Simulation summary

[PBE] MoS2, two-dimensional crystal: softest optical mode frequency at q = 0 (negative if unstable) = 276.8 cm-1
[PET-OMAD-S (machine-learned potential)] La2WO6 (space group I-42m): softest optical mode frequency at q = 0 (negative if unstable) = -96.46 cm-1
[PBEsol] anatase (TiO2), uniaxial strain ε = +2.4% along [001]: softest optical mode frequency at q = 0 (negative if unstable) = 143.7 cm-1
[PBEsol] BiSbS3, two-dimensional crystal: softest optical mode frequency at q = 0 (negative if unstable) = 49.52 cm-1
[PET-OMAD-S (machine-learned potential)] AlTaO4 (space group Cmmm), at 3 GPa: softest optical mode frequency at q = 0 (negative if unstable) = 119.8 cm-1
[PBEsol] hexagonal La2O3, ε_biax = -3% in the (11-20) plane: softest optical mode frequency at q = 0 (negative if unstable) = 109.8 cm-1, mean electronic dielectric constant ε_∞ = 4.945, zero-frequency electronic refractive index (directional average) = 2.224; vs experiment: unstrained La2O3 (P-3m1): electronic permittivity 4 (refractive index squared), refractive index 2
[PET-MAD-S 1.6+D3(BJ) (machine-learned potential)] CaZnAsI (space group P3m1): softest optical mode frequency at q = 0 (negative if unstable) = -35.71 cm-1
[MACE-MPA-0 (machine-learned potential)] Sb2Se2Te, two-dimensional crystal: softest optical mode frequency at q = 0 (negative if unstable) = 46.40 cm-1